We ran an independent-particle absorption spectrum (r²SCAN+rVV10, shifted to HSE06's gap) on S2 Se1 Zr1 [P2_1/m] (gap: HSE06, wavelength: 589, thickness: 500) and found that its calculated energy of the absorption threshold above the fundamental gap is 0.50 eV, its spread of the absorption onset energy E_onset between polarisations is 0.41 eV, its absorption coefficient at 589 nm is 8.20 per μm and its theoretical maximum solar cell efficiency for a film 500 nm thick is 18.9 %.
We ran an independent-particle absorption spectrum (r²SCAN, shifted to HSE06's gap) on Bi2 Ge1 O8 Te1 [P-1] (gap: HSE06, wavelength: 589, thickness: 500) and found that its calculated energy of the absorption threshold above the fundamental gap is 0.32 eV, its spread of the absorption onset energy E_onset between polarisations is 0.39 eV, its absorption coefficient at 589 nm is 0.00 per μm, its theoretical maximum solar cell efficiency for a film 500 nm thick is 0.0 %, its optical constant n at 589 nm is 2.25 and its optical anisotropy Δn (589 nm) is 0.082.
When Eu1 O4 S1 [I4_1/a] (gap: HSE06, wavelength: 589, thickness: 500) is calculated with an independent-particle absorption spectrum (r²SCAN+rVV10, shifted to HSE06's gap), the calculated energy of the absorption threshold above the fundamental gap is 0.08 eV, the spread of the absorption onset energy E_onset between polarisations is 0.00 eV, the absorption coefficient at 589 nm is 0.00 per μm, the theoretical maximum solar cell efficiency for a film 500 nm thick is 0.0 %, the optical constant n at 589 nm is 1.77 and the optical anisotropy Δn (589 nm) is 0.013. In experiments on Eu1 O4 S1 (BaSO4 type, Pnma), the refractive index is 1.67 (single crystal, at 589 nm, greatest principal value).
We ran r²SCAN+rVV10 on Bi1 Cd1 Cl1 S2 [Pnma] (gap: own, wavelength: 494, thickness: 500) and found that its calculated energy of the absorption threshold above the fundamental gap is 0.27 eV, its calculated Kane parameter Ep for the transition across the lowest direct bandgap is 0.00 eV, its optical constant n at 494 nm is 3.47 and its optical anisotropy Δn (494 nm) is 0.539.
When As4 Ca3 In2 [Pnnm] (gap: G0W0, wavelength: 589, thickness: 500) is calculated with an independent-particle absorption spectrum (r²SCAN, shifted to G0W0's gap), the calculated energy of the absorption threshold above the fundamental gap is 0.16 eV, the optical constant n at 589 nm is 3.52 and the optical anisotropy Δn (589 nm) is 0.256.
When Cl6 Co1 Cs2 Li1 [P-3m1] (gap: HSE06, wavelength: 589, thickness: 500) is calculated with an independent-particle absorption spectrum (r²SCAN+rVV10, shifted to HSE06's gap), the calculated energy of the absorption threshold above the fundamental gap is 0.25 eV, the optical constant n at 589 nm is 1.84 and the optical anisotropy Δn (589 nm) is 0.001.